| Compound | Space group | Functional | Result |
|---|---|---|---|
| orthorhombic Ba3AlBi3 | Cmce, no. 64 | r2SCAN+SOC | hole-band spin splitting 0.00 meV; α (VB spin splitting) 0.00 eV Å; spin splitting ΔCB 0.00 meV; spin-splitting parameter α of the conduction band 0.00 eV Å |
| monoclinic Sr2CdTeO6 | P21/c, no. 14 | r2SCAN+SOC | hole-band spin splitting 0.00 meV; α (VB spin splitting) 0.00 eV Å; spin splitting ΔCB 0.00 meV; spin-splitting parameter α of the conduction band 0.00 eV Å |
| triclinic Zn6VO4(PO4)3 | P1, no. 1 | r2SCAN+SOC | hole-band spin splitting 0.00 meV; spin splitting ΔCB 0.00 meV |
| monoclinic NbB5O10 | P21/c, no. 14 | r2SCAN+SOC | hole-band spin splitting 0.00 meV; α (VB spin splitting) 0.00 eV Å; spin splitting ΔCB 0.00 meV; spin-splitting parameter α of the conduction band 0.00 eV Å |
| tetragonal NaMg4V3O12 | I-42d, no. 122 | r2SCAN+SOC | hole-band spin splitting 3 meV; α (VB spin splitting) 0.08 eV Å; spin splitting ΔCB 0.00 meV |
| RbSn2BrCl4 | I4/mcm | r2SCAN+SOC | hole-band spin splitting 0.00 meV; α (VB spin splitting) 0.00 eV Å; spin splitting ΔCB 0.00 meV; spin-splitting parameter α of the conduction band 0.00 eV Å |
| monoclinic CsScP2Se3S4 | C2, no. 5 | r2SCAN+SOC | hole-band spin splitting 11 meV; α (VB spin splitting) 0.15 eV Å; spin splitting ΔCB 0.00 meV; spin-splitting parameter α of the conduction band 0.14 eV Å |
| triclinic C10H18N8O14U | P-1, no. 2 | r2SCAN+SOC | hole-band spin splitting 0.00 meV; α (VB spin splitting) 0.00 eV Å; spin splitting ΔCB 0.00 meV; spin-splitting parameter α of the conduction band 0.00 eV Å |